Q: What does HISS give for interstitial O near the interface of SiO2 with Al0.25Ga0.75N of either polarity (5.1 Å into the Al0.25Ga0.75N from interface 2, the N face, (000-1), of Al0.25Ga0.75N against SiO2, bonded to 2 Al + 2 Ga at charge +2, bonded to 3 Al at charge -2) (remark: one site in one model; a metastable level in HSE06; the same calculation in HSE06 missed its lab check)?
A: The thermodynamic charge-state transition energy (0/-1) from the valence band top of Al0.25Ga0.75N is 3.61 eV.

Q: What does r2SCAN meta-GGA give for interstitial O near the Al2O3/Al0.25Ga0.75N(0001) interface (0.9 Å into the amorphous Al2O3 from interface 1, the Ga face, (0001), of Al0.25Ga0.75N against Al2O3, bonded to 3 Al at charge +1, bonded to 3 Al at charge -2) (remark: one site in one model; the glass itself may hold the carrier; the defect moves or rebonds away from this site; its depth differs with its charge; the same calculation in HSE06 missed its lab check)?
A: The thermodynamic charge-state transition energy (+1/0) from the valence band top of Al0.25Ga0.75N is 0.20 eV.